Calculated properties

We ran r2SCAN on monoclinic Zn2PbRb2S4 (C2/m, no. 12) and found that its ε_∞ (isotropic average) is 4.969 and its n_∞ (orientational average) is 2.229.
We ran PBE0 on Rh2O3(II)-type indium sesquioxide (+1.5% biaxial strain in the (001) plane) and found that its theoretical electronic band gap is 3.1 eV. As measured, unstrained In2O3 (Ia-3) has a band gap of 2.8 eV (indirect).